Formula & Symmetry & System & Functional & Result \\
\hline
intermetallic Mg₃Au & P-3c1 & (0001) surface plane, 8.6 Å thick film & PBE & surface energy σ 0.78 J/m2 \\
InGaS₂ (indium gallium sulfide) & P-6m2 & neutral gallium-on-indium antisite, simulation box of 32 atoms & PBE+D3(BJ) & computed E_gap (HOMO-LUMO) 1.048 eV \\